Simulation summary

Q: What does PBEsol on HSE06 geometries give for Pt replacing Al in wurtzite AlN (charge 0, spin 3/2, about C3v symmetry, nucleus: N with 3 Al at 1.87 to 1.88 Å and 1 Pt at 2.09 Å, 2.09 Å from the atom with the most spin, mean of 3 alike)?
A: The isotropic ¹⁴N hyperfine coupling a is 5.75 MHz, the axial ¹⁴N hyperfine coupling b (A∥ = a + 2b) is 2.88 MHz, the quadrupole coupling eQVzz/h of ¹⁴N is 2.49 MHz and the net spin on the atom (in its Voronoi cell) is 0.300 electrons.

Task: estimate the r2SCAN+rVV10 result for the band of the Si-O stretch of OH bonded to Si (mixed with the bend of OH bonded to Si; motion of the slab's own bonds; one mode per cell) at the reacting site before the step Hf-O-H* + Ti(OMe)4 → Hf-O-Ti(OMe)3* + MeOH (earlier: HfCl4 binds at O-H and loses Cl as HCl, then H2O replaces the grafted group's Cl with OH, releasing HCl (three times)) on hydroxylated α-cristobalite SiO$_{2}$(101) (single silanols, 4.9 OH/nm²) (1.6 nm² cell).
Answer: mean length of the stretching bonds 1.614 Å, Cartesian force constant between the bond's two atoms (along the bond) 28.0 eV/Å² and share of the named motion in the band 48 %

Task: estimate the PBEsol on rescaled r2SCAN geometries result for Br at a vacancy trap on the Al sublattice of CoAl in #221 (Br next to 8 Co and 6 Al, including the vacancy's formation, Br taken from HBr with release of H2, removed Al referred to the pure element) (remark: not checked against measurements; run without spin, though r2SCAN would give the crystal moments).
Answer: solution energy (without zero-point energy) 5.42 eV and solution energy (with zero-point energy from r2SCAN) 5.41 eV

Task: estimate the r2SCAN+rVV10 result for a parallel bilayer of Bi2Se3 in AbCaB CaBcA stacking (sites lettered from the bottom, anions in capitals) (remark: not checked against measurements).
Answer: valence band maximum relative to the vacuum above (at 0.05 of the way from Γ to M) -5.877 eV, share of the valence band maximum on layer 1 from the bottom 50 %, share of the valence band maximum on layer 2 from the bottom 50 %, conduction band minimum relative to the vacuum above (at Γ) -5.028 eV, share of the conduction band minimum on layer 1 from the bottom 50 % and share of the conduction band minimum on layer 2 from the bottom 50 %

Q: What does r2SCAN+rVV10 give for monoclinic P21/c Hf$_{0.25}$Zr$_{0.75}$O$_{2}$ with 12.5% cation-site La doping and 3.12% of O sites vacant for charge compensation (stress-free, one quasi-random Zr21Hf7La4O62 cell)?
A: The effective coordination number of O is 3.3 and the mean bond length of O is 2.149 Å.

Q: What does LAK on r2SCAN geometries give for V-doped SiGe (F-43m, 3.7×10²⁰ cm⁻³, 1.56% of Si sites substituted) (ordered alloy, periodic array of neutral dopants, at the undoped r2SCAN lattice, no spin-orbit coupling) (remark: not checked against measurements)?
A: The Fermi level below the valence band edge (undoped host with as many holes in rigid bands) is 0.187 eV and the density of states at the Fermi level (undoped host with as many holes in rigid bands) is 3.1e+21 per eV per cm³.

Q: What does r2SCAN meta-GGA give for Ta replacing Si in β-Si$_{3}$N$_{4}$ (charge -1, atom: Ta with 5 N at 1.95 to 2.67 Å, part of the defect) (remark: the ground state's spin is unsure)?
A: The Bader charge of Ta (ground state) is 1.91 e.

Task: estimate the RPBE//rev-vdW-DF2 result for the reaction CoCl2* + Si* → CoCl* + SiCl* on Co/Si-terminated CoSi2(110) (remark: the saddle is only one stage's, and another may be higher; DFT didn't follow the whole path).
Answer: activation barrier from the separately adsorbed reactants 0.44 eV

Task: estimate the DD-PBE0 on HSE06 geometries result for Be on B's site next to N on B's site in h-BN in P63/mmc (at the measured lattice, charge 0, spin 1/2, about Cs symmetry, nucleus: N with 3 B at 1.43 to 1.44 Å, 2.89 Å from the atom with the most spin).
Answer: isotropic ¹⁴N hyperfine coupling a 1.17 MHz, axial ¹⁴N hyperfine coupling b (A∥ = a + 2b) 1.68 MHz and net spin on the atom (in its Voronoi cell) 0.030 electrons

Task: estimate the r2SCAN meta-GGA result for He at a vacancy trap on the C sublattice of TaC in #225 (He next to 3 Ta and 3 C).
Answer: shortest He-Ta distance 2.09 Å, shortest He-C distance 2.48 Å and distance of He from the nearest ideal C site (a vacated one) 0.86 Å

Q: What does RPBE//rev-vdW-DF2 give for the reaction CN* → C* + N* on Si-terminated HfSi(210) (axes b < c < a) (remark: the surface itself rearranges)?
A: The activation barrier from the adsorbed reactant is 0.97 eV.

Task: estimate the ωB97M-V//ωB97X-D3(BJ) result for the gas-phase dissociation MoCl5(py)⁺ → MoCl5⁺ + pyridine (py: pyridine) (remark: not checked against measurements; far from the other functionals).
Answer: dissociation energy at 0 K 1.85 eV

Task: estimate the r2SCAN+rVV10 result for the etch step *InCl + HCl(g) → *InCl-Cl + H (on 1 As) (HCl splitting its H-Cl bond; once the site has reacted with 1 HCl) on bare In0.5Ga0.5As(110) (1.46 nm² cell) (remark: the alloy is an ordered stand-in; the saddle covers only a later part of the step).
Answer: change in the cell's outward dipole (at the transition state, from the surface before the step) -0.01 e Å

Q: What does PBEsol ΔSCF on r2SCAN+rVV10 geometries give for an N atom (in C16H41HfN4; bonded to 2 C and Hf; one of 3 alike) of reacted Hf(NEt2)4 (turned into C16H41HfN4 (with H from the slab, on O)) on ($\bar{1}$11)-oriented monoclinic HfO$_{2}$ after surface hydroxylation (2.3 × 10¹⁴ terminal and 2.3 × 10¹⁴ bridging OH groups/cm²) (coverage 0.57 per nm²) (remark: its lab check passed, but had no case like this; other products may be lower)?
A: The core-level N 1s binding energy (from the vacuum level of the adsorbate-free surface, calibrated to one measured line) is 402.13 eV.

Task: estimate the HSE06-D3(BJ)//r2SCAN+rVV10 result for the etch step (*Ge)2GeCl2 + HCl(g) → (*Ge)GeCl3 + *GeH (HCl breaking the Ge-Ge back bond; once the site has reacted with 1 HCl) on (2×1)-reconstructed Si$_{0.5}$Ge$_{0.5}$(100) surface with each dimer atom terminated by one chlorine atom (at the Ge that starts bonded to Cl at 2.17, Cl at 2.18, Ge at 2.45 and Ge at 2.46 Å, whose 2.46 Å bond breaks, 1.22 nm² cell) (remark: r2SCAN+rVV10 missed its lab check on barriers; includes the strain of a crowded layer; one random arrangement of the alloy).
Answer: activation barrier (from the adsorbed state) 1.77 eV, transition-state energy (relative to the separated reactants) 1.57 eV, reverse barrier 1.66 eV and overall barrier (largest rise from any state to a later one) 1.77 eV

Q: What does harmonic transition-state theory on rev-vdW-DF2 give for the reaction SiHCl3* → SiHCl2* + Cl* on Ni/Si-terminated NiSi(111) precovered with 8.6 CO per nm² (1.16 nm² cell) (remark: this method missed its lab check on clean surfaces' barriers; the surface itself rearranges; the barrier may be too high, as the path starts above the reactants' lowest state; the layer rearranges into a higher form than its reference, and a lower one may exist; further bonds break past the saddle)?
A: The log10 of the forward rate constant in s⁻¹ (200 °C) is -12.1, the log10 of the forward rate constant in s⁻¹ (300 °C) is -7.8 and the log10 of the forward rate constant in s⁻¹ (400 °C) is -4.8.

Q: What does HSE06 hybrid DFT give for substitutional Hf_Si near the interface of HfO$_{2}$ with an Si(001) substrate (1.3 Å into the Si from interface 2, the lower (001) face of Si against HfO2, at a site bonded to 4 Si) (remark: one site in one model; a metastable level; includes a wider rearrangement of the stack; not converged with the cell's size; its depth differs with its charge)?
A: The transition level above valence band of Si (+2/+1) is 1.13 eV, the transition level below conduction band of Si (+2/+1) is -0.01 eV, the transition level above valence band of amorphous HfO2 (+2/+1) is 3.99 eV and the transition level below conduction band of amorphous HfO2 (+2/+1) is 1.57 eV.

Q: What does r2SCAN meta-GGA give for near-interface N_O in an a-HfO$_{2}$/a-InGa$_{3}$Zn$_{2}$O$_{8}$ stack (1.1 Å into the amorphous HfO2 from interface 1, at a site bonded to 3 Hf) (remark: one site in one model; shallow levels aren't counted; includes a wider rearrangement of the stack; a more oxidized form may be more stable)?
A: The stable charge with the Fermi level at the VBM of amorphous InGa3Zn2O8 is 5 e and the stable charge with the Fermi level at the CBM of amorphous InGa3Zn2O8 is -1 e.

Q: What does optB88-vdW on rev-vdW-DF2 geometries give for an ordered monolayer of the phosphonic acid C11H26NO3P (R-PO(OH)2 → RPO3H* + ½ H2, R = 11-aminoundecyl) on clean Ag(111) (4.63 molecules per nm², 1 per cell) (remark: not checked against measurements)?
A: The reaction energy per molecule (from the uncoated surface and the gas, negative if favourable) is -2.55 eV.

Task: estimate the HSE06 hybrid DFT result for an O atom (bonded to 3 Si at 1.75 to 1.92 Å; 4.7 Å from the defect's centre; 0.7 Å into the amorphous Si4O5N2 from the interface) at an N vacancy (charge +1; 1.6 Å into the amorphous Si4O5N2 from the interface) in a stack of Si(001)–Si$_{4}$O$_{5}$N$_{2}$ interface (remark: one small model of the interface).
Answer: intrinsic-atomic-orbital (IAO) charge of O (ground state) -0.81 e

Task: estimate the HSE06 + one-dimensional multiphonon theory result for an interstitial H atom in bixbyite Y$_{2}$O$_{3}$ (net spin 1 μB at charge 0 and 0 μB at charge -1, in a metastable form at charge 0) (remark: one charge is never the lowest (negative U); such values missed their lab check badly, and real capture can be far faster).
Answer: direct multiphonon capture cross-section at 300 K (electron capture at charge 0) 4.4e-24 cm², direct multiphonon capture cross-section at 450 K (electron capture at charge 0) 3.2e-22 cm², direct multiphonon capture coefficient at 300 K (electron capture at charge 0) 7.1e-17 cm³/s and activation energy of the capture cross-section near 300 K (electron capture at charge 0) 0.25 eV

Q: What does r2SCAN meta-GGA give for N on a lattice site neighboring Sn on a lattice site in diamond-cubic Ge in #227 (in its lowest form at each charge)?
A: The lowest principal value of the elastic dipole (positive if it expands the crystal) (charge 0) is -5.5 eV, the middle principal value of the elastic dipole (positive if it expands the crystal) (charge 0) is -4.9 eV and the highest principal value of the elastic dipole (positive if it expands the crystal) (charge 0) is -4.9 eV.

Task: estimate the ωB97X-D3(BJ) result for the reactant complex of the gas-phase protolysis NiCl$_{2}$ + HN(CH$_{3}$)$_{2}$ → Ni(N(CH$_{3}$)$_{2}$)Cl + HCl (triplet).
Answer: H-Cl distance (bond that the reaction forms) 2.81 Å and H-Cl Mayer bond order (bond that the reaction forms) 0.03

Task: estimate the r2SCAN ΔSCF result for an O atom (bonded to 3 Hf at 2.01 to 2.15 Å; 2.7 Å from the defect's centre; 4.3 Å into the monoclinic HfO2(010) from the electrode's outer plane) at N on O's site (2.1 Å into the monoclinic HfO2(010) from the electrode's outer plane) in a stack of m-HfO$_{2}$(010) with TiN(001) top and bottom electrodes and 3.7 additional O atoms per nm² (remark: atoms' shifts narrowly missed their lab check; one small model of the interface).
Answer: core-level O 1s binding-energy shift (relative to the same atom without the defect) -0.18 eV